Computed values

At the r2SCAN+rVV10 with HSE06 band edges level, Pnma Ir3Si4(100) on R-3m CuRhO2(11-20) (remark: this method failed a lab check: a barrier's change between two metals on one substrate) shows an electron barrier of 1.34 eV and a hole barrier of 0.95 eV.
At the a dielectric-dependent hybrid with spin–orbit coupling level, the CaSnO₃/YLuO₃ interface, pseudomorphic on KTaO₃(001) shows a hole barrier from the first layer into the second of -1.382 eV, a computed first layer's gap of 4.827 eV and a computed second layer's gap of 6.344 eV.
At the r2SCAN+rVV10 level, the rhombohedral Ga₂O₃ (0001)/tetragonal TiAl (101) interface (remark: this method missed its lab check) shows a static permittivity of the film along the normal of 17.8.
At the r2SCAN+rVV10 level, P63/mmc Nb2GaC(0001) on P42/nmc HfO2(101) shows a shortest distance across of 2.17 Å and an interface dipole of 0.68 eV.
According to r2SCAN+rVV10 with HSE06 band edges, F-43m CdS(110) on P63/mmc WSe2(0001) has a valence offset (film less substrate) of -1.29 eV and a conduction offset (film less substrate) of -0.60 eV. In the lab, the interface of WSe2 with CdS (wurtzite) shows a valence band offset of 0.6 eV (WSe2's edge is the higher, textured CdS(0001) film on WSe2(0001), photoemission).
According to r2SCAN meta-GGA, a film of Hf₃Rh₅ on 6H-SiC (0001̄) has an interface energy of 1.63 J/m².
According to r2SCAN with HSE06 band edges, largely disordered Ni3Zr on amorphous Al2O3 (remark: a learned potential made the glass; doubtful) has a hole barrier of 4.72 eV.
According to r2SCAN+rVV10, an Ir (111)/SnO₂ (101) stack has a spacing of 1.96 Å.
According to r2SCAN+rVV10 with HSE06 band edges, half-Heusler YNiSb (100) with a cubic LaPd₃ (100) overlayer (remark: this method failed a lab check: a barrier's change between two metals on one substrate) has an electron barrier of 0.24 eV and a hole barrier of 0.16 eV.
At the HSE06 hybrid DFT level, interstitial Cl at the In₀.₅Al₀.₅As/In₀.₅Ga₀.₅As(001) interface (at a coverage of 1.44 × 10¹⁴ atoms cm⁻²) shows an energy relative to the main interface site (as an interstitial, in the interior of In0.5Ga0.5As) of 0.20 eV, an energy relative to the main interface site (as an interstitial, in the interface) of 0.00 eV and an energy relative to the main interface site (as an interstitial, in the interior of In0.5Al0.5As) of 0.05 eV.
According to r2SCAN with HSE06 band edges, a film of CuSe₂ on GaN (0001) (remark: this method failed its lab check) has an electron barrier of 0.69 eV and a hole barrier of 2.46 eV.
At the r2SCAN+rVV10 level, the rhombohedral Bi (011̄2)/1T'-MoTe₂ (001) interface shows a work of separation of 0.43 J/m², a shortest distance across of 3.48 Å and a contact potential of -0.66 eV.
At the r2SCAN+rVV10 level, the hexagonal Zn (0001)/tetragonal Ca₂ZnN₂ (001) interface (remark: this method failed a lab check: work of separation) shows a work of separation of 1.00 J/m².
At the r2SCAN+rVV10 level, I4/mcm Zr2Si(101) on Cmc21 Ge2ON2(110) shows a shortest distance across of 1.94 Å and an interface dipole of -1.59 eV.
At the r2SCAN with HSE06 band edges level, a film of Gd₃Si₅ on InGaAs₂ (110) (remark: this method failed a lab check: a barrier's change between two contacts on one III–V crystal; this method failed a lab check: a barrier's change between two nitrides or other such compounds on Si or Ge; 4f levels left out) shows an electron barrier of -0.05 eV and a hole barrier of 0.57 eV.
At the r2SCAN+rVV10 with HSE06 band edges level, the tetragonal AgTaF₆ (110)/cubic SrTiO₃ (110) interface shows a valence offset (film less substrate) of -0.44 eV and a conduction offset (film less substrate) of 1.42 eV.